We ran r²SCAN on ordered In0.5Al0.5Sb [P3m1] and found that its calculated smallest direct gap is 0.840 eV.

When ordered Zr0.25Ti0.75O2 [P2/m] (-2% (010) biaxial strain) is calculated with HSE, the calculated smallest direct gap is 3.668 eV.

When the lithium silver tantalum oxide LiAgTa2O6 [R3] is calculated with HSE06@PBE, the calculated smallest direct gap is 4.184 eV.

In experiments on unstrained SiC (3C, F-43m), the smallest direct gap is 6.0 eV (298 K). When 4H-carborundum (+4.5% biaxial strain in (0001), no Poisson relaxation) is calculated with GW (G0W0 from PBE), the calculated smallest direct gap is 4.032 eV.

We ran HSE06@PBE on ordered W0.5Mo0.5SeTe [P3m1] (external pressure of 1.5 GPa) and found that its calculated smallest direct gap is 1.810 eV.

When In2AlAs2Sb [Imm2] (on the lattice of In2AlP2Sb) is calculated with PBE+D3, the calculated smallest direct gap is 0.270 eV.

We ran r²SCAN on ordered Sn0.5Ge0.5Se0.25Te0.75 [Cm] (ε = +1.6% along [001], all other strain components zero) and found that its calculated smallest direct gap is 0.606 eV.

When K2MgHfO4 [C2/m] (+2% uniaxial strain along [001], other dimensions held) is calculated with PBE0@PBE, the calculated smallest direct gap is 6.492 eV.

When Mg4SeTe3 [P-4m2] is calculated with PBE+D3, the calculated smallest direct gap is 2.079 eV.

When CuGaSTe [R3m] is calculated with r2SCAN+rVV10, the calculated smallest direct gap is 0.846 eV.

When titanium orthosilicate (TiSiO4) [Cmmm] is calculated with LDA, the calculated smallest direct gap is 0.972 eV.

When O5SbTa [Cmcm] is calculated with GGA-PBEsol, the calculated smallest direct gap is 1.002 eV.

We ran PW91 on ordered Hf0.5Zr0.5S2 [P4/nbm] and found that its calculated smallest direct gap is 0.805 eV.

When ordered PbZr0.5Ti0.5O3 [I4mm] is calculated with GGA-PBE, the calculated smallest direct gap is 2.589 eV.

Experiment gives In0.5Al0.5N (alloy, wurtzite, P63mc) an optical gap of 2.56 eV (film, sputtered on sapphire, degenerate n-type 10^20-10^21 cm-3, Burstein-Moss shifted). We ran r²SCAN on ordered In0.5Al0.5N [R3m] (in the InGaN2 lattice) and found that its calculated smallest direct gap is 1.130 eV.

We ran r²SCAN on Cd4SSeTe2 [Pm] and found that its calculated smallest direct gap is 0.497 eV.